Simulation summary

ZnO (wurtzite), Si content 4.17% of cation sites, compensating cation vacancies 4.17% of cation sites (stress-free, one quasi-random Zn44Si2O48 cell, lowest unconstrained path found for polarization reversal in 48 formula units) was studied in LDA (remark: not checked against measurements), where its switching barrier E_b equals 41.1 meV per formula unit.

Within harmonic transition-state theory on rev-vdW-DF2, the reaction Ti(CH3NCH2)(N(CH3)2)3* → Ti(N(CH3)2)3* + CH3NCH2* on Si/Ti-terminated C54-TiSi2(131) (axes a < b < c) (remark: this method missed its lab check on barriers) is found to have a log10 of the rate constant of the forward reaction in s⁻¹ at 200 °C of 9.3, a log10 of the rate constant of the forward reaction in s⁻¹ at 300 °C of 10.0, a log10 of the rate constant of the forward reaction in s⁻¹ at 400 °C of 10.4 and a common logarithm of the rate constant of the back reaction in s⁻¹ per site, at 300 °C and unit coverages of -2.2.

A Ga atom (bonded to 5 O; to 4 O without the defect; 3.64 Å from the defect) at an O vacancy (charge 0; the missing O was bonded to 3 Ga; nearest metals Ga at 1.4 Å, Ga at 1.7 Å, Ga at 2.3 Å, Ga at 3.3 Å and Ga at 3.4 Å) in Ga2O3 in the amorphous state was studied in r²SCAN (remark: not checked against measurements; a learned potential made the glass; includes a lasting rearrangement of the glass; with the core hole its sign may differ), where its initial-state Ga 1s core-level binding energy shift relative to the Ga average in the defect-free film equals -0.04 eV and its initial-state ΔBE(Ga 1s) vs. the same atom without the defect equals -0.18 eV.

The band of the bend of CH bonded to two C, Pt and Ru (the 7th highest in wavenumber of 8 such; 2 modes per cell) at the reacting site after the step Pt(MeCp)Me3 → C9H15Pt* + H* (Pt(MeCp)Me3 dissociates at a C-H bond of the ring's methyl) on pristine Ru(0001) (1.0 nm² cell) was studied in r²SCAN+rVV10 (remark: such values missed their lab check in r2SCAN+rVV10; the product may have lower forms), where its intensity-weighted mean harmonic frequency equals 755 cm-1 and its harmonic freq. (deuterated, H → D) equals 544 cm-1.

A free-standing 0.2 nm thick (111) film of nickel in No. 225 (1 atomic layer) was studied in r²SCAN on rescaled PBEsol geometries, where its highest atom-resolved magnetic moment equals 1.03 μ_B and its net total of the atom-resolved magnetic moments (1-atom cell) equals 1.03 μ_B.

the aqueous equilibrium [Cr(C3H4N2)(H2O)5]³⁺ + C3H4N2 ⇌ [Cr(C3H4N2)2(H2O)4]³⁺ + H2O (ligand, in any protonation state: pyrazole) was studied in LC-ωPBE-D3(BJ)/SMD//B3LYP-D4 with no outer waters (remark: the same calculation in ωB97M-V/SMD missed its lab check; the method's mean absolute error on like measurements is 10.4 log units), where its log K for binding at 25 °C equals 5.1.

A Hf substitutional on Sb (Hf(Sb)) in stibnite diantimony trisulfide in No. 62 (on the 4c site with 5 S neighbours at a mean 2.70 Å, with the pure elements as reservoirs) was studied in rev-vdW-DF2 with HSE06 band edges (remark: not checked against measurements), where its formation energy (E_F = E_g/2) equals -3.20 eV and its thermodynamically stable charge state at E_F = E_VBM + E_g/2 equals 1 e.

Mo on Ti's site in rutile TiO2 in P42/mnm (charge +1, spin 1/2, about Cs symmetry, nucleus: O with 2 Ti at 1.95 to 2.01 Å and 1 Mo at 1.98 Å, 1.98 Å from the atom with the most spin, mean of 2 alike) was studied in HSE (remark: its structure isn't quite that of the measured centre), where its Fermi contact hyperfine coupling a_iso of ¹⁷O equals 1.95 MHz, its ¹⁷O anisotropic hfi parameter (A∥ − a)/2 equals -6.70 MHz, its e²qQ/h for ¹⁷O equals -1.82 MHz, its EFG asymmetry parameter η equals 0.67, its spin density integrated over the atom's Voronoi cell equals 0.040 electrons and its N_p↑ − N_p↓ in the atom's PAW sphere equals 0.015 electrons.

the gas-phase oxidative addition Ru(cod)(CO)2 + HCl → RuH(cod)Cl(CO)2 (cod: 1,5-cyclooctadiene) was studied in ωB97X-D3(BJ), where its chlorine–hydrogen distance across the broken bond in the product equals 4.04 Å, its BO_Mayer(Cl–H) of the broken bond in the product equals 0.03, its Ru-Cl distance in the product (new bond) equals 2.48 Å, its Mayer bond index for the Ru-Cl bond formed in the product equals 0.83, its Ru-H distance in the product (new bond) equals 1.59 Å and its Mayer bond index for the Ru-H bond formed in the product equals 0.82.

Within PBEsol on HSE06 geometries, C on O's site next to Si on Zr's site in monoclinic ZrO2 in P21/c (charge +1, spin 1/2, on the O site with 4 Zr at a mean 2.21 Å, about C1 symmetry) (remark: this charge is never the stable one) is found to have a net unpaired spin on all carbon atoms combined of 0.67 electrons, a net unpaired spin on all oxygen atoms combined of 0.24 electrons, a net unpaired spin on all silicon atoms combined of 0.03 electrons and a net unpaired spin on all zirconium atoms combined of 0.06 electrons.

Within r²SCAN, an In atom (with a share of the trapped electrons; neighbours O at 2.14, 2.16, 2.33 and 2.48 Å; nearest metal In at 2.90 Å; 4.56 Å from the defect) at interstitial H (charge -1; as a hydroxyl; nearest metals Ga at 2.4 Å, In at 2.4 Å, In at 2.5 Å, In at 2.7 Å and In at 3.5 Å) in a-InGaO (In:Ga = 3:1) (remark: such values missed their lab check, which had only other elements; a learned potential made the glass; metals trap two of the electrons, and in HSE06 such forms are almost never as stable as charge +1; includes a lasting rearrangement of the glass) is found to have a ¹¹⁵In nuclear quadrupole coupling constant (C_Q) of -416 MHz and an EFG asymmetry parameter η of 0.23.

Within r²SCAN-D4/SMD//B3LYP-D4, the formation of Al(OH)(NH2)2(NH3) and Al(NH2)3(NH3) from H2O and Al(NH2)2(NH3)(NHAl(NH2)2(NH3)) in an aqueous medium (undissociated molecules at 1 mol/L in pure water, no explicit solvent) (remark: checked against only a few measurements) is found to have a reaction Gibbs energy Δ_rG at 25 °C of -48.8 kJ/mol.